Relaxed structures from a DFT study of these cases:
- an O vacancy with added 2 H near the interface of amorphous Al2O3 on ZnO(11-20)
- an O vacancy near the interface of amorphous Al2O3 on ZnO(11-20)

They can include metastable forms and reference structures, such as a clean host or a free molecule. Learned potentials proposed many of the starting structures, and made any amorphous part.

A periodic cell (Al50H2O138Zn64, charge +2), relaxed in r2SCAN:
254
Lattice="11.2082 0 0 0 10.4233 0 0 0 24.4161" pbc="T T T"
Zn 7.526 2.706 0.259
O 3.917 7.171 0.522
O 9.665 1.761 0.573
Zn 3.809 5.174 0.629
O 7.557 10.072 0.602
Zn 9.549 10.225 0.591
O 1.855 4.62 0.742
O 7.549 4.629 0.657
Zn 1.864 2.633 0.8
O 9.462 7.29 0.843
Zn 1.97 7.92 0.769
Zn 7.634 7.959 0.84
O 1.985 9.827 0.77
O 3.779 2.091 0.863
Zn 3.726 0.085 0.965
Zn 9.3 5.265 0.957
O 6.729 2.096 2.181
Zn 10.343 2.529 2.249
Zn 6.642 5.208 2.227
Zn 6.73 0.142 2.319
O 4.734 4.655 2.277
O 6.675 7.203 2.35
Zn 4.822 7.808 2.253
O 4.882 9.799 2.337
O 10.383 9.781 2.332
Zn 1.033 10.402 2.336
O 1.033 1.966 2.382
Zn 4.888 2.693 2.404
O 10.411 4.524 2.364
O 1.122 7.186 2.428
Zn 10.481 7.826 2.428
Zn 1.036 5.235 2.462
Zn 7.621 2.625 3.849
O 3.91 1.963 3.946
O 9.479 1.964 3.924
O 7.591 4.595 3.893
Zn 3.878 5.227 3.946
O 3.91 7.202 3.9
Zn 7.627 7.806 3.946
O 7.62 9.792 3.903
Zn 2.032 2.568 3.97
O 2.031 4.547 3.992
Zn 9.463 5.169 3.987
O 9.489 7.149 3.987
Zn 2.052 7.837 4.015
O 2.037 9.806 3.964
Zn 3.913 10.403 3.957
Zn 9.486 10.412 3.95
O 6.721 1.951 5.507
Zn 10.444 2.564 5.524
O 4.83 4.56 5.546
Zn 6.702 5.182 5.524
Zn 4.845 7.782 5.532
Zn 6.72 10.396 5.543
O 1.105 1.945 5.598
Zn 4.856 2.582 5.552
O 10.444 4.539 5.576
Zn 1.098 5.171 5.606
O 1.111 7.15 5.614
O 6.705 7.159 5.565
Zn 10.453 7.776 5.57
O 4.858 9.757 5.554
O 10.444 9.756 5.559
Zn 1.101 10.393 5.577
Zn 7.669 2.531 7.121
O 7.658 4.509 7.124
Zn 7.678 7.774 7.14
O 3.93 1.929 7.172
O 9.541 1.922 7.174
Zn 2.061 2.557 7.196
O 2.046 4.532 7.22
Zn 9.522 5.142 7.198
Zn 3.908 5.156 7.167
O 3.907 7.134 7.16
O 9.532 7.121 7.192
Zn 2.043 7.766 7.22
O 2.054 9.745 7.191
O 7.665 9.749 7.168
Zn 3.923 10.375 7.15
Zn 9.53 10.372 7.179
Zn 4.919 2.534 8.746
Zn 6.72 5.147 8.705
O 6.729 7.126 8.748
Zn 4.859 7.751 8.74
O 6.78 1.873 8.788
Zn 10.491 2.53 8.766
O 4.859 4.513 8.793
O 10.474 4.504 8.822
Zn 1.132 5.134 8.842
Zn 10.48 7.743 8.773
O 4.886 9.725 8.759
O 10.458 9.721 8.814
Zn 6.77 10.312 8.811
Zn 1.105 10.376 8.778
O 1.156 1.928 8.854
O 1.141 7.118 8.879
Zn 7.739 2.576 10.332
O 7.668 4.537 10.314
Zn 3.863 10.366 10.292
O 4.004 1.923 10.382
O 9.587 1.85 10.418
Zn 2.132 2.531 10.445
Zn 3.941 5.124 10.395
Zn 9.555 5.084 10.449
O 3.973 7.101 10.428
O 9.548 7.089 10.39
Zn 7.621 7.571 10.421
Zn 2.135 7.763 10.429
O 2.013 9.719 10.393
O 2.068 4.523 10.481
O 7.713 9.619 10.485
Zn 9.591 10.297 10.456
Zn 5.37 7.642 11.701
O 4.852 9.63 11.838
Zn 6.872 5.37 11.945
O 6.79 1.878 12.002
Zn 10.656 2.385 11.956
Zn 4.886 2.553 12.018
Zn 10.523 7.582 12.004
Zn 6.61 10.368 11.975
O 1.325 1.82 12.143
O 10.532 4.355 12.065
O 4.93 4.567 12.104
H 8.284 9.033 12.148
Zn 1.187 10.279 12.105
Zn 1.167 5.065 12.166
O 1.278 7.13 12.24
O 10.492 9.6 12.183
O 9.128 6.459 13.049
O 7.961 4.183 13.095
O 8.073 9.178 13.095
O 2.625 9.45 13.232
O 3.755 1.624 13.348
O 9.298 1.539 13.396
Al 7.746 2.496 13.391
O 2.479 4.243 13.42
Al 4.154 10.316 13.418
Al 9.64 4.813 13.613
Al 4.063 4.989 13.601
Al 2.218 7.821 13.594
O 3.832 6.871 13.667
Al 2.2 2.424 13.763
Al 9.666 10.018 13.874
Al 8.34 7.631 14.028
O 0.567 2.916 14.339
O 5.637 10.017 14.266
O 0.141 5.602 14.381
H 4.334 7.231 14.454
O 11.139 0.29 14.604
O 9.881 8.294 14.649
O 6.76 2.035 14.776
Al 10.394 1.978 14.823
O 4.939 4.314 14.945
O 9.506 3.712 15.072
O 1.31 8.137 15.117
Al 11.067 7.116 15.224
Al 6.792 0.302 15.327
Al 1.267 4.388 15.277
O 8.547 10.375 15.419
O 7.524 7.167 15.473
O 2.484 0.349 15.732
O 2.522 2.984 15.726
Al 1.018 9.891 15.735
O 2.699 5.548 15.785
Al 6.109 3.189 15.951
O 4.867 7.633 16.188
Al 3.733 4.163 16.324
O 6.895 4.757 16.464
O 10.121 1.805 16.584
Al 6.155 6.379 16.578
O 10.252 6.621 16.703
Al 10.034 3.567 16.769
Al 3.154 1.515 16.871
O 0.39 4.387 16.886
Al 8.666 7.357 16.855
O 4.623 2.708 16.953
Al 3.389 6.754 16.999
O 6.306 10.368 16.974
Al 9.439 0.138 17.053
O 11.114 9.737 17.186
O 7.189 2.48 17.321
O 4.617 5.442 17.492
Al 5.002 9.165 17.605
O 1.727 6.876 17.773
O 8.795 8.85 17.754
O 3.947 0.117 17.901
Al 7.469 4.087 17.972
Al 0.222 5.921 18.042
O 7.246 6.901 17.951
O 9.192 4.346 18.136
Al 6.94 1.048 18.297
O 2.12 1.624 18.41
O 3.924 7.914 18.388
O 8.648 0.702 18.621
O 2.803 4.177 18.785
Al 11.089 9.031 18.85
Al 4.526 4.486 19.048
Al 7.59 8.337 18.989
Al 1.327 3.07 19.105
O 10.654 7.298 19.141
Al 2.805 0.194 19.228
Al 2.407 7.714 19.188
O 6.134 9.311 19.163
O 6.27 4.101 19.252
O 1.631 9.276 19.296
O 10.868 2.394 19.39
O 0.402 4.753 19.426
Al 9.97 3.948 19.778
O 6.253 1.484 19.983
Al 9.672 1.256 20.083
O 10.382 9.948 20.186
O 8.611 2.783 20.261
O 2.2 6.671 20.497
O 8.135 7.801 20.543
Al 6.954 3.106 20.617
Al 5.65 10.322 20.563
Al 2.328 4.837 20.682
Al 9.764 6.977 20.686
O 3.86 10.332 20.698
O 1.826 3.056 20.848
O 4.188 4.757 20.769
O 9.446 5.239 20.905
O 6.849 4.411 21.823
O 11.026 7.645 21.772
O 6.618 9.666 21.875
O 1.351 0.201 22.033
O 10.1 1.178 21.955
Al 10.859 9.94 21.963
Al 5.258 5.107 22.125
O 5.432 6.869 22.15
Al 1.642 2.006 22.205
Al 1.583 7.103 22.167
Al 7.08 7.802 22.167
O 1.802 5.279 22.354
Al 3.086 10.131 22.401
Al 8.633 4.952 22.54
O 2.901 8.29 22.554
O 3.275 1.595 22.753
O 8.477 6.806 22.777
O 8.742 3.279 23.055
Al 10.093 2.279 23.353
Al 4.554 7.94 23.429
O 10.154 9.231 23.445
O 0.644 2.824 23.465
O 4.59 4.185 23.5
O 6.111 1.589 23.616
O 10.27 5.308 23.591
Al 10.219 7.372 23.57
O 4.498 9.823 23.59
Al 6.342 10.177 23.643
Al 4.541 2.41 23.691
Al 0.814 5.043 23.762
O 6.369 8.253 23.84
O 0.852 6.972 23.922

A periodic cell (Al50H2O138Zn64, charge +2), relaxed in r2SCAN:
254
Lattice="11.2082 0 0 0 10.4233 0 0 0 24.4161" pbc="T T T"
Zn 7.531 2.71 0.249
O 3.906 7.177 0.511
O 9.667 1.787 0.553
Zn 3.808 5.176 0.61
O 7.548 10.079 0.589
Zn 9.541 10.248 0.589
O 7.54 4.628 0.661
O 3.771 2.107 0.826
Zn 1.848 2.636 0.764
O 1.841 4.633 0.753
O 9.441 7.314 0.844
Zn 1.97 7.941 0.794
Zn 7.609 7.977 0.848
O 1.978 9.845 0.77
Zn 3.723 0.1 0.942
Zn 9.278 5.288 0.973
O 6.719 2.104 2.169
Zn 10.337 2.545 2.244
Zn 6.631 5.211 2.234
Zn 6.716 0.151 2.307
O 4.72 4.662 2.267
Zn 4.808 7.815 2.255
O 4.868 9.807 2.32
O 10.374 9.799 2.326
Zn 1.025 10.421 2.336
O 1.029 1.986 2.363
Zn 4.874 2.697 2.384
O 10.399 4.541 2.37
O 1.108 7.196 2.436
O 6.661 7.207 2.354
Zn 10.468 7.844 2.434
Zn 1.028 5.243 2.483
Zn 7.611 2.635 3.839
O 3.902 1.971 3.93
O 9.471 1.975 3.915
O 7.578 4.606 3.906
Zn 3.875 5.232 3.95
O 3.9 7.208 3.902
O 7.61 9.796 3.881
Zn 3.901 10.409 3.948
Zn 2.023 2.575 3.963
O 2.025 4.555 4.003
Zn 9.452 5.179 4.002
O 9.479 7.159 3.991
Zn 2.041 7.845 4.027
Zn 7.613 7.809 3.957
O 2.024 9.815 3.96
Zn 9.474 10.421 3.952
O 6.71 1.96 5.492
Zn 4.842 2.585 5.545
Zn 10.434 2.567 5.525
Zn 6.693 5.187 5.548
Zn 4.835 7.788 5.54
O 4.843 9.765 5.544
Zn 6.707 10.402 5.521
O 1.097 1.953 5.592
O 10.433 4.545 5.59
O 4.819 4.565 5.555
Zn 1.091 5.176 5.62
O 1.101 7.155 5.622
O 6.696 7.163 5.578
Zn 10.44 7.784 5.583
O 10.432 9.764 5.556
Zn 1.088 10.399 5.577
Zn 7.664 2.542 7.103
O 7.657 9.748 7.125
Zn 3.907 10.377 7.149
O 3.917 1.935 7.164
O 9.533 1.923 7.172
Zn 2.046 2.558 7.201
O 2.038 4.535 7.232
O 7.647 4.521 7.158
Zn 9.516 5.147 7.218
Zn 3.905 5.159 7.187
O 3.904 7.136 7.171
O 9.522 7.125 7.203
Zn 2.039 7.768 7.23
Zn 7.661 7.773 7.168
O 2.041 9.746 7.183
Zn 9.521 10.367 7.192
Zn 4.892 2.548 8.745
O 4.868 9.719 8.746
O 6.756 1.902 8.755
Zn 10.477 2.519 8.774
O 4.854 4.529 8.825
Zn 6.731 5.135 8.764
O 6.736 7.111 8.791
Zn 4.866 7.744 8.755
Zn 10.475 7.747 8.785
O 10.464 9.722 8.817
Zn 6.739 10.338 8.752
Zn 1.109 10.377 8.784
O 1.147 1.932 8.862
O 10.448 4.5 8.854
Zn 1.111 5.127 8.851
O 1.135 7.111 8.885
Zn 7.718 2.519 10.321
O 7.709 9.645 10.324
Zn 3.916 10.356 10.329
O 9.577 1.837 10.42
O 4 1.92 10.38
O 7.641 4.501 10.429
Zn 3.923 5.132 10.43
O 3.963 7.113 10.447
O 9.547 7.077 10.404
Zn 7.652 7.667 10.447
Zn 2.121 7.774 10.433
O 2.046 9.729 10.383
Zn 2.128 2.5 10.469
O 2.059 4.5 10.48
Zn 9.526 5.09 10.479
Zn 9.57 10.257 10.483
Zn 5.34 7.686 11.733
Zn 6.713 5.486 11.87
O 4.954 9.668 11.872
O 6.786 1.82 11.985
Zn 10.655 2.354 11.951
Zn 4.885 2.532 12.021
Zn 10.477 7.621 12.017
Zn 6.83 10.198 11.997
O 10.515 4.333 12.1
Zn 1.202 5.048 12.148
Zn 1.192 10.272 12.092
O 1.317 1.812 12.178
O 4.867 4.558 12.158
O 1.257 7.114 12.239
O 10.509 9.61 12.173
O 9.113 6.393 13.095
O 8.037 9.223 13.175
O 2.655 9.431 13.169
O 3.76 1.62 13.346
O 7.643 4.206 13.29
O 9.268 1.602 13.384
Al 7.671 2.407 13.391
Al 4.172 10.314 13.428
O 2.435 4.231 13.484
Al 2.221 7.822 13.571
Al 9.887 4.894 13.691
Al 4.027 4.958 13.7
O 3.818 6.859 13.688
Al 2.194 2.362 13.848
Al 9.58 9.983 13.846
Al 8.295 7.675 13.956
H 7.463 4.55 14.182
O 0.541 2.926 14.371
O 0.214 5.641 14.41
O 5.499 9.941 14.447
H 4.327 7.247 14.452
O 11.07 0.28 14.571
O 9.861 8.272 14.66
O 6.732 1.966 14.792
Al 10.371 1.96 14.806
O 4.917 4.268 15.018
O 9.484 3.797 15.055
O 1.32 8.171 15.097
Al 11.088 7.159 15.239
Al 6.78 0.219 15.344
Al 1.337 4.384 15.278
O 7.525 7.145 15.432
O 8.556 10.412 15.465
O 2.414 0.431 15.588
O 2.52 2.966 15.742
Al 0.985 9.916 15.683
O 2.752 5.528 15.814
Al 6.073 3.129 15.968
O 4.903 7.635 16.225
O 6.94 4.726 16.394
Al 3.68 4.101 16.516
O 10.126 1.848 16.568
Al 6.189 6.355 16.554
Al 10.056 3.604 16.74
O 10.28 6.631 16.703
Al 3.16 1.454 16.818
Al 8.69 7.389 16.786
O 4.644 2.58 16.928
O 0.418 4.4 16.885
Al 9.459 0.164 17.046
Al 3.443 6.736 17.016
O 6.344 10.35 17.026
O 11.13 9.755 17.167
O 7.221 2.498 17.322
O 4.715 5.453 17.5
Al 5.03 9.11 17.587
O 3.887 0.003 17.786
O 1.761 6.86 17.768
O 8.831 8.844 17.759
Al 7.501 4.116 17.945
O 7.306 6.864 17.914
Al 0.252 5.929 18.029
O 9.239 4.367 18.137
Al 6.986 1.065 18.284
O 2.124 1.552 18.371
O 2.934 4.032 18.423
O 3.951 7.868 18.43
O 8.691 0.719 18.612
Al 11.085 9.026 18.827
Al 1.409 3.05 19.019
Al 4.552 4.492 19.027
Al 7.609 8.298 18.965
O 10.685 7.284 19.142
Al 2.82 0.136 19.174
O 6.292 4.097 19.236
Al 2.415 7.701 19.188
O 6.136 9.24 19.171
O 1.627 9.251 19.283
O 10.928 2.415 19.386
O 0.542 4.761 19.435
Al 10.025 3.951 19.77
O 6.29 1.465 19.967
Al 9.711 1.268 20.063
O 8.652 2.799 20.241
O 10.398 9.951 20.171
O 2.162 6.696 20.521
O 8.145 7.779 20.529
Al 5.677 10.295 20.535
Al 6.989 3.098 20.596
O 3.88 10.318 20.649
O 4.096 4.793 20.696
Al 2.21 4.889 20.739
Al 9.779 6.985 20.679
O 1.917 3.081 20.774
O 9.513 5.237 20.907
O 6.825 4.413 21.788
O 11.016 7.674 21.78
O 10.11 1.188 21.931
O 6.632 9.66 21.865
Al 10.867 9.951 21.947
O 1.365 0.216 21.991
Al 1.67 2.023 22.143
Al 5.221 5.111 22.059
O 5.416 6.87 22.124
Al 1.561 7.149 22.189
Al 7.075 7.798 22.151
O 1.759 5.312 22.392
Al 3.102 10.144 22.358
Al 8.648 4.962 22.532
O 2.895 8.31 22.549
O 3.298 1.601 22.698
O 8.476 6.807 22.766
O 8.741 3.285 23.026
Al 10.103 2.29 23.328
O 0.662 2.81 23.415
O 4.558 4.197 23.445
Al 4.549 7.945 23.419
O 10.148 9.261 23.438
O 6.115 1.599 23.599
O 10.256 5.318 23.613
Al 10.194 7.407 23.576
O 4.501 9.832 23.567
Al 6.343 10.183 23.625
Al 4.545 2.421 23.657
Al 0.792 5.105 23.81
O 6.362 8.247 23.825
O 0.829 7.014 23.941

A periodic cell (Al50H2O138Zn64, charge +4), relaxed in HSE06:
254
Lattice="11.2082 0 0 0 10.4233 0 0 0 24.4161" pbc="T T T"
Zn 7.564 2.72 0.235
O 9.656 1.83 0.524
O 3.921 7.189 0.493
O 7.591 4.646 0.605
Zn 3.828 5.19 0.59
O 7.573 10.08 0.597
Zn 9.559 10.284 0.58
Zn 1.865 2.662 0.735
O 1.857 4.655 0.704
O 2.012 9.869 0.719
O 3.791 2.134 0.824
O 9.471 7.331 0.829
Zn 1.993 7.959 0.758
Zn 7.636 7.974 0.835
Zn 3.75 0.129 0.943
Zn 9.323 5.307 0.962
O 6.727 2.107 2.167
Zn 10.356 2.55 2.233
O 4.745 4.667 2.242
Zn 6.658 5.198 2.183
Zn 4.83 7.811 2.236
Zn 1.052 0.004 2.292
Zn 6.724 0.157 2.3
O 1.045 1.992 2.326
O 6.676 7.193 2.321
O 4.882 9.807 2.311
O 10.4 9.813 2.308
Zn 4.885 2.703 2.384
O 10.421 4.545 2.358
Zn 1.05 5.25 2.443
O 1.123 7.205 2.394
Zn 10.489 7.858 2.419
Zn 7.629 2.623 3.827
O 3.906 1.964 3.925
O 9.486 1.966 3.906
Zn 2.026 2.568 3.935
O 7.6 4.591 3.866
Zn 3.886 5.221 3.92
O 3.904 7.198 3.878
Zn 7.631 7.794 3.906
O 2.029 9.807 3.936
O 7.634 9.781 3.858
Zn 3.903 10.402 3.926
Zn 9.495 10.412 3.934
O 2.034 4.549 3.971
Zn 9.471 5.168 3.982
O 9.497 7.152 3.974
Zn 2.048 7.835 3.986
O 6.715 1.943 5.491
Zn 4.841 2.565 5.538
Zn 10.437 2.551 5.518
O 4.82 4.544 5.54
Zn 6.69 5.151 5.487
O 6.687 7.129 5.51
Zn 4.834 7.772 5.507
O 4.849 9.75 5.524
Zn 1.087 10.381 5.545
Zn 6.71 10.389 5.462
O 1.098 1.934 5.57
O 10.439 4.53 5.583
Zn 1.101 5.152 5.586
O 1.105 7.135 5.59
Zn 10.449 7.762 5.561
O 10.436 9.741 5.558
Zn 7.647 7.733 7.048
Zn 7.673 2.533 7.084
O 7.648 4.506 7.117
O 7.677 9.704 7.075
Zn 3.872 10.362 7.092
O 3.914 1.916 7.174
O 9.53 1.893 7.182
Zn 2.041 2.531 7.17
O 2.042 4.505 7.211
Zn 3.904 5.134 7.162
Zn 9.521 5.119 7.199
O 3.934 7.111 7.158
O 9.508 7.113 7.214
Zn 2.08 7.742 7.162
O 2.016 9.72 7.18
Zn 9.541 10.341 7.186
Zn 6.662 10.367 8.562
Zn 6.692 5.06 8.7
O 6.701 7.051 8.739
Zn 10.578 7.734 8.709
O 4.842 9.707 8.681
O 6.74 1.886 8.761
Zn 4.861 2.511 8.764
Zn 10.477 2.483 8.775
O 4.827 4.485 8.833
O 10.456 4.458 8.835
Zn 1.119 5.076 8.825
O 1.176 7.065 8.819
Zn 4.841 7.739 8.766
Zn 1.138 10.339 8.804
O 1.148 1.891 8.854
O 10.459 9.7 8.868
Zn 8 7.668 9.91
O 7.714 9.586 10.176
O 7.664 4.431 10.322
Zn 4.005 10.328 10.339
Zn 7.702 2.387 10.351
Zn 2.124 2.497 10.425
Zn 3.897 5.076 10.431
O 3.906 7.042 10.404
O 9.685 7.02 10.379
Zn 2.049 7.718 10.392
O 2.115 9.684 10.422
O 9.572 1.813 10.462
O 4.003 1.883 10.454
O 2.03 4.486 10.499
Zn 9.559 5.011 10.474
Zn 9.619 10.27 10.547
H 6.9 9.54 10.741
O 5.38 9.425 11.478
Zn 10.628 2.38 11.999
Zn 6.771 4.686 11.97
Zn 4.498 7.892 12.017
O 1.302 1.79 12.133
O 6.764 1.772 12.128
Zn 4.835 2.39 12.135
O 10.512 4.347 12.115
Zn 10.431 7.598 12.088
Zn 1.249 10.233 12.096
O 4.887 4.506 12.189
Zn 1.141 5.093 12.164
O 1.212 7.157 12.248
O 10.527 9.607 12.209
Zn 6.455 10.265 12.764
O 9.019 6.431 13.079
O 8.014 4.047 13.206
O 2.815 9.356 13.23
O 8.017 9.23 13.261
O 2.435 4.238 13.427
O 9.338 1.481 13.463
O 3.649 1.62 13.507
Al 7.785 2.37 13.48
O 3.775 6.807 13.486
Al 2.231 7.738 13.598
Al 2.111 2.484 13.668
Al 9.64 4.807 13.676
Al 3.999 5.011 13.716
Al 9.637 10.001 13.877
Al 8.353 7.7 14.049
Al 3.746 0.047 14.268
O 0.54 2.907 14.348
O 0.124 5.588 14.413
O 5.454 10.077 14.523
O 11.183 0.261 14.648
O 9.937 8.286 14.635
O 6.771 1.963 14.846
Al 10.409 1.942 14.893
H 4.75 7.411 14.927
O 4.915 4.277 15.015
O 9.533 3.683 15.139
O 1.354 8.112 15.131
Al 11.082 7.106 15.242
Al 1.256 4.349 15.303
Al 6.827 0.284 15.498
O 7.558 7.165 15.499
O 8.58 10.399 15.552
O 2.662 0.183 15.727
O 2.712 5.474 15.734
O 2.468 2.898 15.798
Al 1.026 9.83 15.766
O 4.85 7.354 15.889
Al 6.11 3.183 15.966
Al 3.668 4.072 16.476
O 6.96 4.715 16.482
Al 6.213 6.298 16.572
O 10.204 1.796 16.657
O 10.286 6.651 16.733
Al 10.07 3.557 16.823
O 4.673 2.595 16.899
O 0.418 4.392 16.936
Al 3.399 6.689 16.891
Al 8.685 7.373 16.884
Al 3.15 1.541 16.953
Al 9.5 0.135 17.127
O 6.344 10.369 17.143
O 11.178 9.711 17.217
O 7.251 2.478 17.34
O 4.685 5.493 17.498
O 1.809 6.843 17.757
O 8.831 8.851 17.807
O 7.221 6.948 17.945
Al 5.05 9.38 17.919
Al 7.528 4.071 18.01
O 3.949 0.25 18.052
Al 0.266 5.951 18.058
O 3.988 7.979 18.137
O 9.252 4.402 18.165
Al 7.035 1.129 18.401
O 1.999 1.55 18.386
O 2.962 3.984 18.374
O 8.712 0.71 18.675
Al 11.162 9.015 18.889
Al 1.391 3.1 19.022
Al 4.558 4.483 19.006
Al 7.605 8.348 19.015
Al 2.527 7.728 19.118
O 10.712 7.293 19.162
O 6.286 4.086 19.253
O 1.714 9.254 19.278
O 6.142 9.298 19.335
Al 2.76 0.257 19.35
O 10.923 2.481 19.418
O 0.588 4.802 19.46
Al 10.027 3.996 19.805
Al 9.741 1.302 20.095
O 6.317 1.516 20.053
O 8.643 2.836 20.204
O 10.469 9.993 20.165
O 2.271 6.753 20.476
O 8.164 7.813 20.547
Al 7.014 3.155 20.665
O 4.11 4.827 20.663
Al 2.236 4.93 20.715
Al 9.788 7.02 20.715
O 3.9 10.368 20.74
Al 5.696 10.392 20.689
O 1.967 3.102 20.753
O 9.528 5.276 20.922
O 6.841 4.493 21.797
O 11.058 7.742 21.752
O 1.395 0.26 21.936
O 10.12 1.202 21.924
O 6.704 9.703 21.926
Al 10.899 9.971 21.948
Al 5.224 5.159 22.041
Al 1.691 2.064 22.135
O 5.428 6.917 22.105
Al 1.592 7.195 22.152
Al 7.098 7.829 22.174
O 1.751 5.365 22.337
Al 3.101 10.175 22.432
Al 8.669 5 22.562
O 2.91 8.345 22.56
O 3.292 1.628 22.736
O 8.528 6.858 22.755
O 8.749 3.297 22.949
Al 10.113 2.326 23.304
O 0.667 2.834 23.383
O 4.567 4.219 23.41
Al 4.569 7.97 23.419
O 10.195 9.296 23.44
O 6.127 1.617 23.595
O 10.276 5.327 23.6
Al 10.229 7.451 23.576
O 4.533 9.853 23.576
Al 4.563 2.449 23.662
Al 6.369 10.2 23.662
Al 0.811 5.146 23.773
O 6.373 8.251 23.833
O 0.844 7.038 23.904
